Computed values

## C11H12N2O2 in #4
r²SCAN+rVV10 results
mean C Bader volume: 9.2 Å^3
mean H Bader volume: 5.8 Å^3
mean O Bader volume: 17.5 Å^3
mean N Bader volume: 13.2 Å^3

## Nb2F13 in P-1
r²SCAN+SOC results
magnetocrystalline anisotropy constant: 0.010 MJ/m³
E_MAE: 0.013 meV per magnetic atom
spin magnetisation: 0.06 T

## K2LiPuCl5 in #36
r²SCAN+U results
absolute difference between majority- and minority-spin VBM energies: 4.68 eV
spin splitting between the conduction band edges: 0.71 eV

## K2LiSbO4 in #82
r²SCAN shifted to the HSE06 gap results
refractive index perpendicular to the c axis at 589 nm: 1.72
refractive index along the c axis at 589 nm: 1.70

## Ag5ZnSb in #123
DFT-r2SCAN results
color coordinate L*: 89
colour parameter a*: 2
CIELAB yellow-blue coordinate b*: 7
CIELAB chroma C*: 7

## C12H12BF2N3O in #2
r²SCAN+rVV10 results
second-order elastic constant C45: -0.9 GPa
second-order elastic constant C46: 2.3 GPa
second-order elastic constant C56: -0.8 GPa

## In5SnBi2 in #55
r²SCAN+rVV10 results
atomic volume: 28 Å³/atom

## Zr3Ni4Ge4 in Immm
DFT-r2SCAN results
density of electronic states at ε_F: 0.28 per eV per atom

## CaFeZrNbO7 in #15
r²SCAN+U results
electron effective mass at 4° from the a axis: 10 m_e
electron m* (∥ b): 16 m_e

## ZnCoPdO4 in #74
r²SCAN+U results
electron effective mass m_n* (density of states): 0.45 m_e
effective density of states in the conduction band at room temperature: 7.6e+18 cm⁻³
energy offset of the next same-spin conduction band: 0.08 eV
hole eff. mass: 5.1 m_e
valence-band density-of-states effective mass: 6.6 m_e
effective DOS N_v (T = 300 K): 4.2e+20 cm⁻³

## BaPdZnGa2 in #119
DFT-r2SCAN results
calculated band gap: 0.0 eV

## BaAg2GaF8 in #2
DFT-r2SCAN results
electron effective mass m_n* (density of states): 12 m_e
effective density of states in the conduction band at room temperature: 1e+21 cm⁻³
energy offset of the next same-spin conduction band: 2.86 eV
hole eff. mass: 13 m_e
valence-band density-of-states effective mass: 9.0 m_e
effective DOS N_v (T = 300 K): 6.8e+20 cm⁻³